Computed values

crystal, case, method, remark, result
amorphous In-Zn oxide (In:Zn = 1:2), "O atom (neighbours Zn at 1.97 Å (which has 4 O), Zn at 2.01 Å (4 O), In at 2.15 Å (6 O), Zn at 2.20 Å (4 O); 3.18 Å from the defect) at an O vacancy (charge 0; the missing O was bonded to 2 In and 2 Zn; nearest metals In at 1.7 Å, Zn at 2.1 Å, Zn at 2.4 Å, In at 2.6 Å and Zn at 3.2 Å)", HSE06 on r²SCAN geometries, such values missed their lab check; a learned potential made the glass; it may ionize in a larger cell, electric quadrupole coupling constant C_Q of the O-17 nucleus -1.88 MHz; asymmetry parameter of the nuclear quadrupole interaction 0.61
amorphous indium gallium oxide with an atomic In:Ga ratio of 1:5, "O atom (bonded to 3 Ga; 3.09 Å from the defect) at an O vacancy with two H 4.0 and 5.8 Å away (charge +2; as one H on metal and a hydroxyl; the missing O was bonded to 3 Ga; the metals nearest to the vacant site are Ga at 2.1 Å, Ga at 2.2 Å, Ga at 2.6 Å, Ga at 2.8 Å and Ga at 3.0 Å)", HSE06 on r²SCAN geometries, such values missed their lab check; a learned potential made the glass; includes a lasting rearrangement of the glass, electric quadrupole coupling constant C_Q of the O-17 nucleus 5.32 MHz
amorphous InGaZnO4, "O atom (bonded to 2 Ga and 1 Zn; 2.74 Å from the defect) at an O vacancy with one H 2.3 Å away (charge -1; as H on metal; the missing O was bonded to 1 In and 2 Ga; the metals nearest to the vacant site are Ga at 1.5 Å, Zn at 1.6 Å, Zn at 2.3 Å, Ga at 2.5 Å and Ga at 3.0 Å)", HSE06 on r²SCAN geometries, "such values missed their lab check; a learned potential made the glass; metals trap two of the electrons, and in HSE06 such forms are almost never as stable as charge +1", electric quadrupole coupling constant C_Q of the O-17 nucleus 4.27 MHz
amorphous indium gallium zinc oxide with an atomic ratio of In:Ga:Zn = 2:1:1, "O atom (bonded to 1 In, 2 Ga and 1 Zn at 1.86 to 2.14 Å), quenched sample no. 8, free of defects", HSE06 on r²SCAN geometries, such values missed their lab check; a learned potential made the glass, electric quadrupole coupling constant C_Q of the O-17 nucleus 2.78 MHz
amorphous Ga-Zn oxide (Ga:Zn = 1:1), "O atom (bonded to 2 Ga and 2 Zn; to 2 Ga and 1 Zn without the defect; 3.38 Å from the defect) at an O vacancy (charge +2; the missing O was bonded to 1 Ga and 2 Zn; nearest metals Zn at 1.9 Å, Ga at 2.4 Å, Zn at 2.4 Å, Ga at 2.7 Å and Zn at 2.8 Å)", r2SCAN, such values missed their lab check; a learned potential made the glass, electric quadrupole coupling constant C_Q of the O-17 nucleus -1.41 MHz; asymmetry parameter of the nuclear quadrupole interaction 0.29
amorphous In-Zn oxide (In:Zn = 5:1), "O atom (bonded to 4 In; 3.62 Å from the defect) at interstitial H (charge -1; as a hydroxyl; nearest metals Zn at 2.5 Å, Zn at 2.7 Å, In at 2.8 Å, In at 2.8 Å and In at 2.9 Å)", r2SCAN, "such values missed their lab check; a learned potential made the glass; it may ionize in a larger cell; metals trap two of the electrons, and in HSE06 such forms are almost never as stable as charge +1", electric quadrupole coupling constant C_Q of the O-17 nucleus -1.58 MHz; asymmetry parameter of the nuclear quadrupole interaction 0.53
amorphous indium gallium zinc oxide with an atomic ratio of In:Ga:Zn = 1:1:4, "O atom (bonded to 1 Ga and 3 Zn; 2.79 Å from the defect) at an O vacancy (charge +2; the missing O was bonded to 1 Ga and 3 Zn; nearest metals Ga at 1.8 Å, Zn at 2.0 Å, Zn at 2.3 Å, Zn at 2.5 Å and Ga at 2.9 Å)", LAK on r²SCAN geometries, such values missed their lab check; a learned potential made the glass, electric quadrupole coupling constant C_Q of the O-17 nucleus -2.69 MHz
amorphous indium gallium oxide with an atomic In:Ga ratio of 1:1, "O atom (bonded to 3 In; 3.90 Å from the defect) at interstitial H (charge -1; as H on metal; nearest metals In at 1.8 Å, In at 2.1 Å, In at 3.1 Å, Ga at 3.3 Å and Ga at 3.3 Å)", HSE06 on r²SCAN geometries, such values missed their lab check; a learned potential made the glass; usually not the lowest form at this charge; includes a lasting rearrangement of the glass, electric quadrupole coupling constant C_Q of the O-17 nucleus 4.34 MHz
amorphous indium zinc oxide with an atomic In:Zn ratio of 1:3, "O atom (bonded to 1 In and 3 Zn; 2.74 Å from the defect) at an O vacancy holding one H (charge -1; as H on metal; the missing O was bonded to 1 In and 3 Zn; nearest metals In at 1.7 Å, Zn at 1.9 Å, Zn at 2.0 Å, Zn at 2.2 Å and Zn at 3.1 Å)", r2SCAN, "such values missed their lab check; a learned potential made the glass; it may ionize in a larger cell; metals trap two of the electrons, and in HSE06 such forms are almost never as stable as charge +1", electric quadrupole coupling constant C_Q of the O-17 nucleus -4.03 MHz; asymmetry parameter of the nuclear quadrupole interaction 0.57
amorphous gallium zinc oxide with an atomic Ga:Zn ratio of 5:1, "O atom (bonded to 3 Ga; 3.68 Å from the defect) at interstitial H (charge +1; as a hydroxyl; nearest metals Ga at 2.4 Å, Ga at 2.4 Å, Ga at 2.8 Å, Zn at 2.9 Å and Ga at 3.0 Å)", LAK on r²SCAN geometries, such values missed their lab check; a learned potential made the glass, electric quadrupole coupling constant C_Q of the O-17 nucleus 5.34 MHz
amorphous indium gallium zinc oxide with an atomic ratio of In:Ga:Zn = 3:2:1, "O atom (bonded to 2 In, 1 Ga and 1 Zn at 1.90 to 2.31 Å), quenched sample no. 8, free of defects", HSE06 on r²SCAN geometries, "such values missed their lab check; a learned potential made the glass; the sign means little, as η is near 1", electric quadrupole coupling constant C_Q of the O-17 nucleus 2.07 MHz
amorphous indium zinc oxide with an atomic In:Zn ratio of 1:5, "O atom (bonded to 1 In and 3 Zn; 3.24 Å from the defect) at interstitial H (charge +1; as a hydroxyl; nearest metals Zn at 2.3 Å, Zn at 2.4 Å, Zn at 2.5 Å, Zn at 2.5 Å and Zn at 2.8 Å)", LAK on r²SCAN geometries, such values missed their lab check; a learned potential made the glass, electric quadrupole coupling constant C_Q of the O-17 nucleus -2.63 MHz
amorphous indium gallium zinc oxide with an atomic ratio of In:Ga:Zn = 5:1:6, "O atom (bonded to 2 In and 3 Zn; to 1 In and 3 Zn without the defect; 3.85 Å from the defect) at interstitial H (charge +1; as a hydroxyl; nearest metals Zn at 2.5 Å, Zn at 2.5 Å, Zn at 2.5 Å, Zn at 2.6 Å and Zn at 2.8 Å)", HSE06 on r²SCAN geometries, such values missed their lab check; a learned potential made the glass; includes a lasting rearrangement of the glass, electric quadrupole coupling constant C_Q of the O-17 nucleus -2.21 MHz
amorphous indium gallium zinc oxide with an atomic ratio of In:Ga:Zn = 2:3:1, "O atom (bonded to 1 In and 2 Ga; 3.74 Å from the defect) at interstitial H (charge +1; as a hydroxyl; nearest metals In at 2.5 Å, In at 2.6 Å, In at 2.8 Å, In at 2.9 Å and Ga at 3.1 Å)", HSE06 on r²SCAN geometries, such values missed their lab check; a learned potential made the glass, electric quadrupole coupling constant C_Q of the O-17 nucleus 4.91 MHz
amorphous indium gallium zinc oxide with an atomic ratio of In:Ga:Zn = 5:1:3, "O atom (bonded to 4 In; 3.99 Å from the defect) at an O vacancy holding one H (charge +1; as H on metal; the missing O was bonded to 3 In and 1 Zn; nearest metals Zn at 1.9 Å, In at 2.1 Å, In at 2.2 Å, In at 2.8 Å and Zn at 3.0 Å)", LAK on r²SCAN geometries, such values missed their lab check; a learned potential made the glass, electric quadrupole coupling constant C_Q of the O-17 nucleus -2.36 MHz
amorphous In-Zn oxide (In:Zn = 2:1), "O atom (bonded to 2 In and 2 Zn; 3.60 Å from the defect) at an O vacancy (charge +2; the missing O was bonded to 3 In and 1 Zn; nearest metals In at 2.3 Å, In at 2.5 Å, In at 2.6 Å, In at 2.8 Å and Zn at 2.9 Å)", LAK on r²SCAN geometries, such values missed their lab check; a learned potential made the glass; includes a lasting rearrangement of the glass, electric quadrupole coupling constant C_Q of the O-17 nucleus -2.20 MHz
amorphous gallium zinc oxide with an atomic Ga:Zn ratio of 2:1, "O atom (bonded to 3 Ga; 3.14 Å from the defect) at interstitial H (charge -1; as H on metal; nearest metals Ga at 1.6 Å, Ga at 3.3 Å, Ga at 3.4 Å, Ga at 3.5 Å and Ga at 3.5 Å)", r2SCAN, such values missed their lab check; a learned potential made the glass; usually not the lowest form at this charge, electric quadrupole coupling constant C_Q of the O-17 nucleus 6.00 MHz; asymmetry parameter of the nuclear quadrupole interaction 0.34
amorphous In2O3, "O atom (bonded to 3 In; 2.69 Å from the defect) at interstitial H (charge -1; as a hydroxyl; nearest metals In at 2.6 Å, In at 2.7 Å, In at 2.9 Å, In at 3.2 Å and In at 3.2 Å)", r2SCAN, "such values missed their lab check; a learned potential made the glass; metals trap two of the electrons, and in HSE06 such forms are almost never as stable as charge +1; includes a lasting rearrangement of the glass", electric quadrupole coupling constant C_Q of the O-17 nucleus 3.85 MHz; asymmetry parameter of the nuclear quadrupole interaction 0.80
amorphous indium gallium zinc oxide with an atomic ratio of In:Ga:Zn = 3:1:1, "O atom (bonded to 4 In at 2.10 to 2.26 Å), quenched sample no. 6, free of defects", HSE06 on r²SCAN geometries, such values missed their lab check; a learned potential made the glass, electric quadrupole coupling constant C_Q of the O-17 nucleus 2.07 MHz
amorphous indium gallium zinc oxide with an atomic ratio of In:Ga:Zn = 10:1:1, "O atom (bonded to 4 In; 3.17 Å from the defect) at an O vacancy holding one H (charge +1; as H on metal; the missing O was bonded to 3 In and 1 Zn; nearest metals In at 2.2 Å, In at 2.3 Å, Zn at 2.7 Å, In at 2.7 Å and Zn at 3.6 Å)", LAK on r²SCAN geometries, such values missed their lab check; a learned potential made the glass, electric quadrupole coupling constant C_Q of the O-17 nucleus 2.59 MHz
amorphous In-Ga-Zn oxide (In:Ga:Zn = 1:2:1), "O atom (bonded to 1 In and 2 Ga at 1.84 to 2.39 Å), defect-free, quenched sample 6", r2SCAN, such values missed their lab check; a learned potential made the glass, electric quadrupole coupling constant C_Q of the O-17 nucleus 5.38 MHz; asymmetry parameter of the nuclear quadrupole interaction 0.22
amorphous gallium zinc oxide with an atomic Ga:Zn ratio of 1:2, "O atom (bonded to 4 Zn; 2.90 Å from the defect) at an O vacancy holding one H (charge +1; as H on metal; the missing O was bonded to 1 Ga and 3 Zn; nearest metals Ga at 1.8 Å, Zn at 2.3 Å, Zn at 2.4 Å, Zn at 2.5 Å and Zn at 3.6 Å)", HSE06 on r²SCAN geometries, such values missed their lab check; a learned potential made the glass, electric quadrupole coupling constant C_Q of the O-17 nucleus -1.62 MHz
amorphous In-Ga-Zn oxide (In:Ga:Zn = 2:1:2), "O atom (bonded to 1 In, 1 Ga and 1 Zn; to 1 In, 1 Ga and 2 Zn without the defect; 2.84 Å from the defect) at an O vacancy (charge +2; the missing O was bonded to 1 In, 1 Ga and 1 Zn; nearest metals Zn at 2.7 Å, Zn at 2.7 Å, Ga at 2.8 Å, In at 3.1 Å and Ga at 3.6 Å)", r2SCAN, "such values missed their lab check; a learned potential made the glass; includes a lasting rearrangement of the glass; the sign means little, as η is near 1", electric quadrupole coupling constant C_Q of the O-17 nucleus -4.62 MHz; asymmetry parameter of the nuclear quadrupole interaction 0.92
amorphous In-Ga-Zn oxide (In:Ga:Zn = 2:1:3), "O atom (bonded to 1 In, 1 Ga and 1 Zn; 3.98 Å from the defect) at two interstitial H from a split H2 (charge 0; as one H on metal and a hydroxyl; the metals nearest to either H are Zn at 1.7 Å, Zn at 1.8 Å, Zn at 2.2 Å, In at 2.6 Å and In at 2.8 Å)", r2SCAN, "such values missed their lab check; a learned potential made the glass; the sign means little, as η is near 1", electric quadrupole coupling constant C_Q of the O-17 nucleus -4.19 MHz; asymmetry parameter of the nuclear quadrupole interaction 0.96